We ran hybrid DFT (HSE06) on MoZnSb (space group I4mm) and found that its computed VBM–CBM gap is 0.0 eV.